formula & space group & system & method & remark & result \\
\hline
ilmenite-type nickel(II) titanate & - & molybdenum-on-titanium substitution, 1/8 substitution & PBEsol+SOC & not the ground state; doubtful & total magnetization of the cell 13.98 Bohr magnetons; largest single-site spin moment (m$_{max}$) 1.492 Bohr magnetons; max. abs. orbital moment on a single atom 0.145 Bohr magnetons \\
LuZn12 & C2/m & - & N12 & - & average DOS within approximately ±0.4 eV of the Fermi level 0.225 states/eV per atom \\
rock salt tin(II) telluride & - & iridium-on-tin substitution, 1/16 substitution & optPBE-vdW & doubtful & total magnetization of the cell 1.002 Bohr magnetons; largest single-site spin moment (m$_{max}$) 0.285 Bohr magnetons \\
NOSc$_2$ & No. 15 & (110) slab, 9.5 Å thick film & r2SCAN & - & avg. NN distance r$_{NN}$ 2.109 Å; geometric slab thickness excluding atomic radii 8.639 Å; shortest interatomic contact 2.000 Å \\
PPd$_5$Zn & No. 123 & - & AM05 & - & average DOS within approximately ±0.4 eV of the Fermi level 0.490 states/eV per atom \\
MoO$_4$Zr & No. 65 & (100) slab, 6.7 Å thick film & PBEsol+SOC & - & WF 4.7 eV \\
Cd$_3$Mg$_2$SSe$_4$ & No. 8 & - & r2SCAN & - & lowest photon energy hν with α ≥ 10 μm⁻¹ 3.153 eV; optical reflectance for 589 nm light 19.90 %; real refractive index (589 nm) 2.596; extinction coefficient at 589 nm 0.180; real refractive index (193 nm) 2.090; extinction coefficient at 193 nm 1.631 \\
CuNiRu$_2$ & No. 10 & palladium-on-nickel substitution, 1/8 substitution & PBEsol & - & average DOS within approximately ±0.4 eV of the Fermi level 1.260 states/eV per atom \\
Pb$_4$S$_3$Se & No. 42 & bismuth-on-lead substitution (next to 5 S and 1 Se), 1/16 substitution & PBEsol & - & cell parameter a 8.377 Å; cell parameter along the b axis 11.89 Å; unit-cell edge length c 8.466 Å; mean dopant–neighbour distance over the 6 closest atoms 2.887 Å; relative change in volume per atom -0.178 % \\
Ca$_3$LiO$_6$Sb & No. 167 & germanium-on-antimony substitution, 1/4 substitution & HSE06 & - & ΔE$_{sub}$ 1.7 eV \\
Bi$_2$PY$_3$ & No. 164 & neutral yttrium-site vacancy (next to 3 Bi and 3 P), 24-atom supercell, elemental reference states & vdW-DF-cx & doubtful: it includes the strain energy of another functional's geometry & formation energy 4.7 eV \\
Ti3Cu3S8 & R-3m & neutral Ti-on-Cu antisite (4-fold site), 28-atom cell & PBEsol & - & average DOS within approximately ±0.4 eV of the Fermi level 0.458 states/eV per atom \\